Computed values

crystal & space group & system & functional & remark & vertical emission energy for radiative hole capture at charge state 0 [eV] \\
\hline
monoclinic HfO$_2$ & P2$_1$/c & Ta–H complex (Ta$_\text{Hf}$–H$_\text{i}$), net spin 1 μB at charge +1 and 0 μB at charge 0, in a metastable form at charge +1 & r2SCAN meta-GGA & one charge is never the lowest (negative U); the host also self-traps holes; such energies were too low in their lab check & 0.21 \\